{"formula": "cubic perovskite CsCdF3", "sg": "Pm-3m", "case": "neutral Cd vacancy, 35-atom cell", "xc": "PBE", "cell spin magnetic moment [μB]": 1.996, "largest single-site spin moment (m_max) [μB]": 0.084}
{"formula": "Bi2Sb2STe5", "sg": "P-1", "case": "neutral S-on-Sb antisite, 30-atom cell", "xc": "r2SCAN+D3(BJ)", "remark": "doubtful: the moment doesn't fit the electron count, so bands are partly filled on this k-mesh", "cell spin magnetic moment [μB]": 0.833, "largest single-site spin moment (m_max) [μB]": 0.161}
{"formula": "Mg2ZnSSe2", "sg": "I-4m2, no. 119", "case": "As incorporated on the Zn sublattice (As_Zn), with 20% arsenic", "xc": "r2SCAN", "cell spin magnetic moment [μB]": 1, "largest single-site spin moment (m_max) [μB]": 0.332}
{"formula": "ordered In0.5Al0.5As", "sg": "Ima2, no. 46", "case": "neutral Al-site vacancy (V_Al) (site 2 of 2), cell size N_atoms = 32", "xc": "PBE", "remark": "doubtful: the moment doesn't fit the electron count, so bands are partly filled on this k-mesh", "cell spin magnetic moment [μB]": 0.535, "largest single-site spin moment (m_max) [μB]": 0.045}
{"formula": "scandium tantalate (ScTaO4)", "sg": "C2/c, no. 15", "case": "neutral Ta-site vacancy (V_Ta), cell size N_atoms = 24", "xc": "optB88-vdW", "cell spin magnetic moment [μB]": 5, "largest single-site spin moment (m_max) [μB]": 0.865}
{"formula": "C15 TaCo2", "sg": "Fd-3m", "case": "Zr substituting for Ta, 1 in 8", "xc": "LDA", "remark": "doubtful", "cell spin magnetic moment [μB]": 0.024}
{"formula": "SnGeSi14", "sg": "Cm", "case": "neutral Si vacancy (site 5 of 10), 32-atom cell", "xc": "LDA", "cell spin magnetic moment [μB]": 0.080, "largest single-site spin moment (m_max) [μB]": 0.026}
{"formula": "Cd2YBiO4Br2", "sg": "Pm, no. 6", "case": "S incorporated on the Br sublattice (S_Br) (2-fold site), with 25% sulfur", "xc": "r2SCAN+rVV10", "cell spin magnetic moment [μB]": 1, "largest single-site spin moment (m_max) [μB]": 0.389}
{"formula": "magnesium scandium aluminum oxide (MgScAlO4)", "sg": "R3m, no. 160", "case": "neutral Sc self-interstitial (Sc_i), biaxially strained by +0.5% in the (0001) plane (ordered-cell indices), supercell of 28 atoms", "xc": "PBE", "remark": "doubtful", "cell spin magnetic moment [μB]": 0.498, "largest single-site spin moment (m_max) [μB]": 0.265}
{"formula": "HfZrSi2O8", "sg": "I-4m2, no. 119", "case": "Sb incorporated on the Si sublattice (Sb_Si) (site 1 of 2), on 1 of 6 sublattice sites", "xc": "PBEsol", "remark": "doubtful", "cell spin magnetic moment [μB]": 0.374, "largest single-site spin moment (m_max) [μB]": 0.078}
{"formula": "SiGe2N4", "sg": "P1, no. 1", "case": "In incorporated on the Ge sublattice (In_Ge) (site 6 of 8), on 1 of 8 sublattice sites", "xc": "LDA", "cell spin magnetic moment [μB]": 0.996, "largest single-site spin moment (m_max) [μB]": 0.190}
{"formula": "yttrium scandium indium nitride (Y2Sc2InN5)", "sg": "C2/m, no. 12", "case": "neutral Y-site vacancy (V_Y), cell size N_atoms = 30", "xc": "PBEsol", "remark": "doubtful", "cell spin magnetic moment [μB]": 0.057, "largest single-site spin moment (m_max) [μB]": 0.008}
{"formula": "CsBe2BO3F2", "sg": "R32, no. 155", "case": "neutral F-site vacancy (V_F), cell size N_atoms = 36", "xc": "PBEsol", "cell spin magnetic moment [μB]": 1, "largest single-site spin moment (m_max) [μB]": 0.143}
{"formula": "Hf2Sn2S3Se5", "sg": "Pm, no. 6", "case": "neutral Se-site vacancy (V_Se) (site 4 of 5), cell size N_atoms = 24", "xc": "r2SCAN+D3(BJ)", "remark": "doubtful", "cell spin magnetic moment [μB]": 0.227, "largest single-site spin moment (m_max) [μB]": 0.041}
{"formula": "GeCr2SiTe6", "sg": "R3", "case": "neutral Te interstitial, 30-atom cell", "xc": "r2SCAN+rVV10", "cell spin magnetic moment [μB]": 18, "largest single-site spin moment (m_max) [μB]": 3.211}
{"formula": "ZnN2O6", "sg": "Pa-3, no. 205", "case": "Al incorporated on the Zn sublattice (Al_Zn), on 1 of 4 sublattice sites", "xc": "PBE", "cell spin magnetic moment [μB]": 1, "largest single-site spin moment (m_max) [μB]": 0.089}
{"formula": "ordered In0.5Al1.5O3", "sg": "R3, no. 146", "case": "Zn incorporated on the In sublattice (Zn_In), on 1 of 4 sublattice sites", "xc": "PBE", "cell spin magnetic moment [μB]": 1, "largest single-site spin moment (m_max) [μB]": 0.081}
{"formula": "GeSi2N4", "sg": "P21/m", "case": "C substituting for N (site 3 of 4), 1 in 16", "xc": "PBE", "cell spin magnetic moment [μB]": 1, "largest single-site spin moment (m_max) [μB]": 0.829}
{"formula": "silica (SiO2)", "sg": "C2, no. 5", "case": "N incorporated on the O sublattice (N_O) (site 5 of 5), with 4.17% nitrogen", "xc": "r2SCAN", "cell spin magnetic moment [μB]": 1}
{"formula": "Sn3S5Se", "sg": "P3m1, no. 156", "case": "As incorporated on the S sublattice (As_S) (site 1 of 5), on 1 of 20 sublattice sites", "xc": "PBE+D3(BJ)", "remark": "doubtful", "cell spin magnetic moment [μB]": 0.109, "largest single-site spin moment (m_max) [μB]": 0.020}
{"formula": "calcium magnesium oxide (CaMg4O5)", "sg": "R-3m, no. 166", "case": "neutral Ca-site vacancy (V_Ca), cell size N_atoms = 40", "xc": "r2SCAN", "cell spin magnetic moment [μB]": 1.998, "largest single-site spin moment (m_max) [μB]": 0.222}
{"formula": "lithium cesium sulfate (CsLiSO4)", "sg": "P63, no. 173", "case": "Ba incorporated on the Cs sublattice (Ba_Cs), on 1 of 4 sublattice sites", "xc": "PBE", "cell spin magnetic moment [μB]": 1, "largest single-site spin moment (m_max) [μB]": 0.083}
{"formula": "BiMn2SbO6", "sg": "R3, no. 146", "case": "Pt incorporated on the Mn sublattice (Pt_Mn) (site 1 of 2), on 1 of 6 sublattice sites", "xc": "PBE", "cell spin magnetic moment [μB]": 21, "largest single-site spin moment (m_max) [μB]": 4.055}
{"formula": "2H graphite (carbon)", "case": "neutral C vacancy (V_C) (site 2 of 2), cell size N_atoms = 36", "xc": "rev-vdW-DF2", "remark": "doubtful: the moment doesn't fit the electron count, so bands are partly filled on this k-mesh", "cell spin magnetic moment [μB]": 1.463, "largest single-site spin moment (m_max) [μB]": 0.222}
{"formula": "cubic lanthana", "case": "Ba incorporated on the La sublattice (Ba_La) (site 2 of 2), on 1 of 16 sublattice sites", "xc": "r2SCAN", "remark": "doubtful: the moment doesn't fit the electron count, so bands are partly filled on this k-mesh", "cell spin magnetic moment [μB]": 0.565, "largest single-site spin moment (m_max) [μB]": 0.050}
{"formula": "ordered In0.75Ga0.25N", "sg": "P3m1, no. 156", "case": "neutral N-site vacancy (V_N) (site 2 of 4), cell size N_atoms = 32", "xc": "PBE", "remark": "doubtful", "cell spin magnetic moment [μB]": 0.146, "largest single-site spin moment (m_max) [μB]": 0.012}
{"formula": "Y2PF3", "sg": "Cmmm", "case": "neutral P vacancy, 24-atom cell", "xc": "PBEsol", "remark": "doubtful: the moment doesn't fit the electron count, so bands are partly filled on this k-mesh", "cell spin magnetic moment [μB]": 0.778, "largest single-site spin moment (m_max) [μB]": 0.029}
{"formula": "wurtzite CdS", "sg": "P63mc", "case": "Au substituting for Cd, 1 in 18", "xc": "PBE", "cell spin magnetic moment [μB]": 0.988, "largest single-site spin moment (m_max) [μB]": 0.235}
{"formula": "Ga2BAs3", "sg": "Cm, no. 8", "case": "neutral As-site vacancy (V_As) (next to 2 B and 2 Ga), cell size N_atoms = 30", "xc": "PBE", "remark": "doubtful", "cell spin magnetic moment [μB]": 0.493, "largest single-site spin moment (m_max) [μB]": 0.048}
{"formula": "rhombohedral aluminum carbide", "case": "N incorporated on the C sublattice (N_C) (4-fold site), -1.5% biaxial strain in the (0001) plane, 1/12 doping", "xc": "PBEsol", "remark": "doubtful", "cell spin magnetic moment [μB]": 0.120, "largest single-site spin moment (m_max) [μB]": 0.005}
{"formula": "TiSnS4", "sg": "P3m1", "case": "neutral Ti vacancy, 24-atom cell", "xc": "LDA", "remark": "doubtful: the moment doesn't fit the electron count, so bands are partly filled on this k-mesh", "cell spin magnetic moment [μB]": 0.874, "largest single-site spin moment (m_max) [μB]": 0.166}
{"formula": "HfO2", "sg": "Pca21", "case": "neutral Hf vacancy, 24-atom cell", "xc": "PBE", "remark": "doubtful: the moment doesn't fit the electron count, so bands are partly filled on this k-mesh", "cell spin magnetic moment [μB]": 2.701, "largest single-site spin moment (m_max) [μB]": 0.495}